First-principles data

1. cubic Na₂MnH₆ (sodium manganese hydride) (Fm3̄m, #225): mTASK net moment 0.3 μB/atom
2. trigonal TiPtS₃Se (P3m1, #156), Sb-on-S substitution (site 3 of 3), 1 out of 12: r2SCAN+D3(BJ) substitution energy 2.3 eV